InSb3S6 (space group R3m, No. 160), shear strain of +4.5% between the [11-20] and [1-100] directions / PBE+D3(BJ) / nearest-neighbor distance averaged over all atoms: 2.635 Å / minimum first-shell coordination distance d_min of Sb: 2.598 Å / longest Sb bond length in the first coordination shell: 2.892 Å